DFT results

Formula  Symmetry  Functional  Result
B2 LaMg  -  PBEsol, quasi-harmonic to first order  mean linear thermal expansion at 300 K by PBEsol 13.1 10⁻⁶/K; mean linear thermal expansion from 300 to 1000 K by PBEsol 14.1 10⁻⁶/K; mean Grüneisen parameter at 300 K by PBEsol 1.03
orthorhombic Ba(OH)F  Imm2, orthorhombic  DD-r²SCANH with spin-orbit coupling  excess of the least direct gap over the band gap by DD-r2SCANH 0.55 eV
hexagonal RbMgSF  P6<sub>3</sub>mc, hexagonal  r²SCAN+rVV10  net magnetic moment 0.00 μB/atom
tetragonal MgIn<sub>2</sub>Se<sub>4</sub>  I-4, tetragonal  r²SCAN+rVV10  formation energy -0.91 eV/atom